We ran r2SCAN on tetragonal Al1 Ga3 In4 Sr2 in P-4m2, No. 115 and found that its average Bader volume of Sr is 21.2 Å3, its average Bader volume of In is 28.6 Å3, its average Bader volume of Ga is 24.7 Å3 and its average Bader volume of Al is 19.9 Å3.

We ran r2SCAN on orthorhombic Co1 Fe14 Mn1 in Cmmm, No. 65 and found that its average Bader volume of Mn is 11.4 Å3, its average Bader volume of Fe is 11.9 Å3 and its average Bader volume of Co is 12.4 Å3.

When Ta2Ni3Si in P63/mmc is calculated with r2SCAN, the average Bader volume of Ta is 14.2 Å3, the average Bader volume of Ni is 11.9 Å3 and the average Bader volume of Si is 12.8 Å3.

When tetragonal Al8 Ho1 Mn4 in I4/mmm, No. 139 is calculated with r2SCAN, the average Bader volume of Ho is 16.3 Å3, the average Bader volume of Mn is 18.5 Å3 and the average Bader volume of Al is 13.7 Å3.

When cubic Co4 In1 Zr1 in F-43m, No. 216 is calculated with r2SCAN, the average Bader volume of Zr is 13.5 Å3, the average Bader volume of Co is 13.2 Å3 and the average Bader volume of In is 17.4 Å3.

When rhombohedral In4 Mg1 S8 Sn1 in R3m, No. 160 is calculated with r2SCAN, the average Bader volume of Mg is 6.8 Å3, the average Bader volume of In is 16.7 Å3, the average Bader volume of Sn is 19.9 Å3 and the average Bader volume of S is 29.9 Å3.

We ran r2SCAN on monoclinic B1 Ni8 Si2 in C2/m, No. 12 and found that its average Bader volume of Ni is 10.6 Å3, its average Bader volume of Si is 10.1 Å3 and its average Bader volume of B is 7.4 Å3.

We ran r2SCAN on Pt2AuB in R3m and found that its average Bader volume of Pt is 16.6 Å3, its average Bader volume of Au is 19.1 Å3 and its average Bader volume of B is 5.6 Å3.

We ran r²SCAN+U on monoclinic Cu1 Ir1 O5 Sr1 in C2/c, No. 15 and found that its average Bader volume of Sr is 16.2 Å3, its average Bader volume of Cu is 11.2 Å3, its average Bader volume of Ir is 10.6 Å3 and its average Bader volume of O is 12.7 Å3.

We ran r2SCAN on triclinic Ag8 Cu1 F6 in P-1, No. 2 and found that its average Bader volume of Ag is 17.6 Å3, its average Bader volume of Cu is 8.4 Å3 and its average Bader volume of F is 11.1 Å3.

When Ca2Pd(PO4)2 in C2/m is calculated with r2SCAN, the average Bader volume of Ca is 12.4 Å3, the average Bader volume of Pd is 19.4 Å3, the average Bader volume of P is 2.8 Å3 and the average Bader volume of O is 14.9 Å3.

When ScMg3Cu8 in R3m is calculated with r2SCAN, the average Bader volume of Sc is 11.6 Å3, the average Bader volume of Mg is 6.2 Å3 and the average Bader volume of Cu is 17.5 Å3.